Nb3 Se2 Te4 [#12]
functional: r2SCAN+rVV10
ΔE_f: -0.69 eV atom⁻¹

Ca8MgZnFe6Si16O48 [C2]
functional: r2SCAN+U
remark: the magnetic order is undecided
magnetization M: 0.10 Bohr magnetons per atom